Simulation summary

Formula & Space group & Case & expt. & Theory & Remark & Theoretical band-gap energy [eV] \\
\hline
MgZnHgO3 & P2/m, monoclinic & -2% uniaxial strain parallel to [001] & - & MS2 & - & 1.1 \\
BaV2As2O11 & R-3m, rhombohedral & at the lattice parameters of BaTa2As2O11 & - & DD-PBE0 & - & 1.7 \\
AgNO3 & R-3c, rhombohedral & [0001], [11-20] shear strain component = +3% & - & HSE & - & 3.4 \\
Cs4IF3 & Pm-3m, cubic & - & - & GW (G0W0@r2SCAN) & - & 6.8 \\
HfMoC2 & P63/mmc, hexagonal & - & - & SG4 & - & 0.0 \\
Ga2Al4N3As3 & Cm, monoclinic & +1.6% axial strain along [100] at fixed cross-section & - & HISS & doubtful: this method may have relaxed the cell to another structure than the given one & 1.1 \\
monoclinic AlNbO4 & C2/m & - & - & HSE & - & 5.1 \\
RuIn3 & P42/mnm, tetragonal & +1.2% (110) biaxial strain & - & r2SCAN+D3(BJ) & - & 0.4 \\
SrCO3 & R3m, rhombohedral & -0.75% uniaxial strain parallel to [0001] & - & HSE & - & 6.3 \\
Sr4ZnIn & P4/mmm, tetragonal & +2.4% uniaxial strain parallel to [001] & - & DFT-LDA & - & 0.0 \\
Fe7Ga & I4/mmm, tetragonal & +3% (110) biaxial strain & - & PBEsol+DMFT & - & 0.0 \\
BaMgLa2O5 & Immm & - & - & vdW-DF-cx & - & 2.7 \\
HfZrO4 & P-4m2, tetragonal & - & - & HSE & - & 6.0 \\
LaYTa2O8 & P2, monoclinic & - & - & r2SCAN+rVV10 & - & 4.5 \\
1T-PtS2 & P-3m1, trigonal & [1-100], [0001] shear strain component = +2.25% & unstrained PtS2 (P-3m1): band gap 0.95 eV (layer-type structure) & GFN1-xTB (tight binding) & - & 0.0 \\
Zn3STe2 & Imm2, orthorhombic & - & - & r2SCAN+rVV10 & - & 1.6 \\
MgCdSSe & P3m1, trigonal & +1% (0001) biaxial strain & - & TASK & - & 2.8 \\
Ba3NbSn2O9 & P-3m1, trigonal & - & - & HSE & - & 0.0 \\
NaGeAs & R3m, rhombohedral & - & - & SCAN & - & 0.6 \\
RbAg2AuS2 & C2/m & -1.6% biaxial strain in the (010) plane & - & DD-RSH-CAM+SOC & - & 3.1 \\
Ir2Ru & Immm & - & - & DFT-LDA & - & 0.0 \\
CdIn2SiN4 & I-42m & - & - & HSE & - & 1.6 \\
Y2ScInN4 & Pmmm, orthorhombic & - & - & HSE & - & 1.8 \\
B4NP2As & Cm, monoclinic & - & - & GW (G0W0@r2SCAN) & - & 1.3 \\
Pb2CdSTe2 & P-3m1, trigonal & - & - & HSE & - & 0.8 \\
TiIrCu & Cmcm & - & - & HSE & - & 0.0 \\
WZnAl2 & I4/mmm, tetragonal & - & - & HSE & - & 0.0 \\
In4AuSb5 & Imm2, orthorhombic & - & - & HSE & - & 0.0 \\
Sn2ClF5 & I4mm, tetragonal & - & - & GW (G0W0@r2SCAN) & - & 5.0 \\
InGaZnO4 & R3m, rhombohedral & -3% (0001) biaxial strain & unstrained InGaZnO4 (R-3m): band gap 3.5 eV (single crystal) & HSE & - & 3.0 \\
BeCdSi2As4 & I-4, tetragonal & -2.25% uniaxial strain parallel to [001] & - & TPSSh & - & 1.7 \\
SrScAu2Ga2 & P-3m1 & on the lattice of SrYAu2Ga2 & - & r²SCAN & - & 0.0 \\